DFT results

With DFT-r2SCAN, we obtain for trigonal RuKF₆ in P312 a volume per atom of 18.4 Å³/atom.

Calculations on CuSiS3 in Pmma with r2SCAN+D3(BJ) yield a volume per atom of 20.2 Å³/atom.